DFT results

crystal  symmetry  system  theory  ionization potential [eV]
Al3InP2Sb2(11-20) slab  No. 156  8.3 Å film  SCAN+rVV10  5.32
As2CaSrZn(110) slab  No. 36  8.2 Å film  vdW-DF3-opt2  3.53
BGa2P3(11-20) slab  No. 156  7.3 Å film  DFT-PBEsol  5.40
AuCl6CuRb2(100) slab  No. 139  14.0 Å film  DFT (r2SCAN)  6.10
BeHgS4Zn2(11-20) slab  No. 160  9.4 Å film  DFT-PBEsol  5.83
Cl6Na2Pd  No. 148  ultrathin sheet, 1 layer  HSE06+D3  8.86
GeMg2O4(110) slab  No. 55  8.9 Å film  LAK  5.25
perovskite CdO3Sn(100) slab  -  11.2 Å film  HSEsol  7.33
AgCs2CuO4(010) slab  No. 38  5.2 Å film  r²SCAN+rVV10  3.23
GaSbTe3  No. 11  ultrathin sheet, 1 layer  DFT (LDA)  5.01
InRhO3  Pnma  (001) surface, 7.9 Å film  HSE03  5.85
AtCaHO(010) slab  No. 12  6.2 Å film  DFT (r2SCAN)  5.71
MgTe  No. 166  ultrathin sheet, 3 layers  r²SCAN+D4  5.90
CdCl2F2Rb2(100) slab  No. 139  4.6 Å film  DFT-PBEsol  6.35
Ga2PSb(110) slab  No. 122  16.3 Å film  mTASK  4.99
LuO3Y(11-20) slab  No. 161  5.7 Å film  r²SCAN+D3(BJ)  5.73